Simulation summary

With r2SCAN meta-GGA, we obtain for monoclinic GaAlO3 a net magnetic moment μ of 0.00 μB per atom. Calculations on AuScSeS (#156) with r2SCAN meta-GGA yield a net magnetic moment μ of 0.00 μB per atom. With HSE06 hybrid DFT, we obtain for InPS4 (#82) a net magnetic moment μ of 0.00 μB per atom. Calculations on Rh4ZnSi2 (#139) with r2SCAN meta-GGA yield a net magnetic moment μ of 0.00 μB per atom. Calculations on O'3-NaNiO2 (C2/m) with r2SCANh yield a net magnetic moment μ of 0.00 μB per atom. With HSE06 hybrid DFT, we obtain for Ag2MoO4 (Fd-3m) a net magnetic moment μ of 0.00 μB per atom. Calculations on Ru2SeS3 (#4) with r2SCAN+rVV10 yield a net magnetic moment μ of 0.00 μB per atom. With r2SCAN meta-GGA, we obtain for SrInAlTe4 (#125) a net magnetic moment μ of 0.00 μB per atom. With r2SCAN+rVV10, we obtain for Ga3O3(AsO4) (#160) a net magnetic moment μ of 0.00 μB per atom. Calculations on CuSeO4 (Pnma) with r2SCAN meta-GGA yield a net magnetic moment μ of 0.00 μB per atom. Calculations on Nb3Al2N (#213) with r2SCAN meta-GGA yield a net magnetic moment μ of 0.00 μB per atom. With r2SCAN meta-GGA, we obtain for Mg2Ni3Zn (R-3m) a net magnetic moment μ of 0.00 μB per atom.